Simulation summary

With LDA (VWN), we obtain for MgHfNiPd (Cmm2, #35) a theoretical E<sub>g</sub> of 0.0 eV.
Calculations on FrCsAt<sub>2</sub> (P4/mmm, #123) with PET-MAD-S 1.6 (machine-learned potential) yield an excess enthalpy over a mechanical mixture of Pm-3m FrAt and Pm-3m CsAt of -12.29 meV atom⁻¹.
With PBEsol, we obtain for Pt3IrSi2 (Cm) (remark: doubtful: it relaxed to a cell whose proportions differ from the given one's by over 8%) a θ<sub>D</sub> from the mean sound velocity of 335.4 K.
With revTPSS, we obtain for PdNi<sub>5</sub> (P-6m2, #187) (remark: doubtful: it includes the strain energy of another functional's geometry) a ΔE<sub>f</sub> of 0.1 eV/atom.
With mBJ, we obtain for SrCO<sub>3</sub> (R3m, #160) a CBM effective mass of 1.77 m_0.
With HSE06, we obtain for Li<sub>3</sub>TaSe<sub>2</sub>Te<sub>2</sub> (Cmm2, #35) a wavenumber of the lowest-lying optical phonon at the Brillouin zone centre (negative if imaginary) of 41.55 cm^-1.
Calculations on kesterite Ag<sub>2</sub>ZnSiS<sub>4</sub> with HISS yield an atomic volume of 21 Å^3/atom.
Calculations on wurtzite MgSe (uniaxial [11-20] strain of +0.75%) with HSE06 yield a theoretical smallest valence-to-conduction band gap at the same k-point of 3.641 eV. In experiments on unstrained MgSe (zinc blende, F-43m), the band gap is 4.05 eV (300 K).
Calculations on rock-salt NaCl with PET-MAD-S 1.6 (machine-learned potential) yield a mean κ<sub>lat</sub> (T = 300 K) of 5.287 W/m·K and an average κ<sub>L</sub> at 300 K (isotopically pure) of 5.402 W/m·K. When it is measured, the thermal conductivity is 7.1 W/(m K) (at 0 or 20 °C).
Calculations on BeCdGe<sub>2</sub>As<sub>4</sub> (I-4, #82) (uniaxial [001] strain of +1%) with DSH+SOC yield a theoretical E<sub>g</sub> of 0.9 eV.
With HSE06, we obtain for CaSnC<sub>4</sub>N<sub>4</sub>S<sub>4</sub> (C2, #5) a theoretical smallest valence-to-conduction band gap at the same k-point of 3.825 eV.
With PET-MAD-S 1.6 (machine-learned potential), we obtain for Mg<sub>3</sub>HgS<sub>4</sub> (P-43m, #215) (at 4 GPa) an atomic volume of 22 Å^3/atom.